Simulation summary

Q: What does DFT (r2SCAN) give for C$_{6}$Ge$_{5}$W [C222, no. 21] (at the lattice parameters of WSi$_{5}$C$_{6}$)?
A: The mean nearest-neighbour distance is 1.915 Å and the mean bond length between the Ge site and its 4 nearest neighbours is 1.913 Å.